At the HSE06 level, a rhombohedral In5N4P(11-20) slab (space group R3m) (3.6 Å slab) shows a computed bandgap energy of 2.12 eV.
According to r²SCAN, a hexagonal AgAlGa3(10-10) slab (space group P6_3mc) (10.2 Å slab) has a computed bandgap energy of 0.00 eV.
According to PBEsol+DMFT, rhombohedral TaTe8V3 (space group R-3m) has a computed bandgap energy of 0.00 eV.
At the HSE06 level, a rhombohedral PdSe2Sn(11-20) slab (space group R-3m) (5.9 Å slab) shows a computed bandgap energy of 0.00 eV.
At the rev-vdW-DF2 level, monoclinic Sn3Te8Zr (space group P2/m) shows a computed bandgap energy of 0.00 eV.
At the r²SCAN+rVV10 level, a monoclinic Ru2Si(001) slab (space group C2/m) (16.2 Å slab) shows a computed bandgap energy of 0.00 eV.
According to PBEsol, a tetragonal Ga2Ru2Sc(100) slab (space group P4/mbm) (7.0 Å slab) has a computed bandgap energy of 0.00 eV.
According to PBEsol, Ir2Sb2TeS (space group P21) has a computed bandgap energy of 0.76 eV.
At the HSEsol level, a two-dimensional structure of rhombohedral Hf2Se6Ta (space group R-3) (1 ML) shows a computed bandgap energy of 0.00 eV.
At the HSE06 level, an orthorhombic BeSSe2Zn2(100) slab (space group Imm2) (7.6 Å slab) shows a computed bandgap energy of 3.43 eV.
At the HSE12s level, a tetragonal Ir2NiO6(001) slab (space group P4_2/mnm) (4.6 Å slab) (remark: doubtful) shows a computed bandgap energy of 1.55 eV.
At the r²SCAN level, a (001) film of NbGe (about 10 Å thick, with Ta for the outermost Nb) shows a computed bandgap energy of 0.00 eV.
According to HSE06, a tetragonal Ge2MgRu2(100) slab (space group I4/mmm) (4.2 Å slab) has a computed bandgap energy of 0.00 eV.
At the PBEsol level, the (100) surface of CaLa2ThN4 (space group I4/mmm) (12.8 Å film) shows a computed bandgap energy of 0.77 eV.
At the r²SCAN level, the (11-20) surface of Au2AgZn (space group R-3m) (5.8 Å film) shows a computed bandgap energy of 0.00 eV.
At the HSE06 level, a tetragonal CaY8(110) slab (space group I4/mmm) (7.5 Å slab) shows a computed bandgap energy of 0.00 eV.
According to HSE06, a tetragonal Pd2Sc3(110) slab (space group P4/mmm) (4.6 Å slab) has a computed bandgap energy of 0.00 eV.
At the PBEsol+DMFT level, a monoclinic CoCrP2(001) slab (space group P2_1/m) (11.6 Å slab) shows a computed bandgap energy of 0.00 eV.
At the HISS level, an orthorhombic AlAsGaSb(100) slab (space group Pmm2) (10.5 Å slab) shows a computed bandgap energy of 1.17 eV.
At the HSE06 level, a thin (11-20)-oriented layer of Al2As2InN (~8 Å thick, indexed on the ordered crystal's axes) (remark: doubtful: the k-points may have missed a band edge, or a crossing of bands) shows a computed bandgap energy of 1.66 eV.
According to HSE06, a tetragonal In2S4Te(100) slab (space group I4/m) (14.5 Å slab) has a computed bandgap energy of 2.33 eV.
At the r²SCAN level, the (11-20) surface of PdS (space group P63/mmc) (5.4 Å film) shows a computed bandgap energy of 0.00 eV. Measurements on PdS (P42/m) find a band gap of 1.6 eV (approximate, n-type).
According to HSE06, a thin (11-20)-oriented layer of yttrium hypocarbide (t ≈ 7 Å, outermost Y atoms replaced with Lu) has a computed bandgap energy of 0.00 eV.
At the HISS level, CdHg4SeTe4 (space group Imm2) shows a computed bandgap energy of 0.42 eV.